{"formula": "AsGa2In2P3", "sg": "R3m", "case": "Pb_In (next to 4 P), site fraction 1/8", "xc": "PET-MAD-S 1.6 (machine-learned potential)", "energy of substitution [eV]": 1.5}
{"formula": "rock salt LaO", "sg": "Fm-3m", "case": "F_O, site fraction 1/16", "xc": "SevenNet-0 (machine-learned potential)", "energy of substitution [eV]": 0.7}
{"formula": "CdHg5Te6", "sg": "P1", "case": "Bi_Hg (site 2 of 5), site fraction 1/10", "xc": "DFT (PBEsol)", "energy of substitution [eV]": 0.4}
{"formula": "tetragonal ClLaO", "sg": "P4/nmm", "case": "Te_Cl, site fraction 1/8", "xc": "SevenNet-0+D3(BJ) (machine-learned potential)", "energy of substitution [eV]": 3.2}
{"formula": "GaIn2P3", "sg": "P3m1", "case": "Cd_In (site 2 of 2), site fraction 1/8", "xc": "MACE-MPA-0 (machine-learned potential)", "energy of substitution [eV]": 0.3}
{"formula": "C6Hf2NbTa3", "sg": "Pm", "case": "O_C (site 2 of 6), site fraction 1/12", "xc": "SevenNet-0 (machine-learned potential)", "energy of substitution [eV]": -2.9}
{"formula": "Ba2SrTi3O9", "sg": "Pm", "case": "Fe substituting for Ti (site 1 of 2), 1 in 6", "xc": "DFT (PBE)", "energy of substitution [eV]": 6.3}
{"formula": "SrPd2Ge2", "sg": "I4/mmm", "case": "La substituting for Sr, 1 in 5", "xc": "DFT (PBEsol)", "remark": "doubtful: it includes the strain energy of another functional's geometry", "energy of substitution [eV]": -0.5}
{"formula": "Pt3S2Se4", "sg": "P3m1", "case": "Cl_S (site 1 of 2), site fraction 1/8", "xc": "r2SCAN meta-GGA", "remark": "doubtful: it includes the strain energy of another functional's geometry", "energy of substitution [eV]": 0.4}
{"formula": "C6Ge5Si", "sg": "P31m", "case": "N_C (site 2 of 3), site fraction 1/18", "xc": "DFT-LDA", "remark": "doubtful: it includes the strain energy of another functional's geometry", "energy of substitution [eV]": -0.2}
{"formula": "As4Ga5Sb", "sg": "Cm", "case": "Si_As (site 3 of 4), site fraction 1/12", "xc": "PBE+D3", "remark": "doubtful: it includes the strain energy of another functional's geometry", "energy of substitution [eV]": 1.1}
{"formula": "Mg3ZnO4", "sg": "Pm-3m", "case": "Al substituting for Zn, 1 in 8", "xc": "PET-OMat-S (machine-learned potential)", "energy of substitution [eV]": -2.4}